crystal & space group & system & method & result \\
\hline
Sc6GeS4 & Cmcm & - & r2SCAN & single-crystal elastic constant C44 28.8 GPa \\
Ag2FeZr6 & P-62m & - & r2SCAN+SOC & μ_orb of Fe (spins ∥ c) 0.018 μ_B \\
ZrBaGe2O7 & C2 & - & r2SCAN & 1D u_rms(Ba) at 298 K 0.090 Å; 1D u_rms(Zr) at 298 K 0.066 Å; 1D u_rms(Ge) at 298 K 0.067 Å; 1D u_rms(O) at 298 K 0.095 Å \\
La2BaO4 & Fd-3m & nitrogen-for-oxygen substitution, growth conditions giving the lowest defect formation energy & r2SCAN with HSE06 band edges & formation energy with the Fermi level at midgap 1.56 eV \\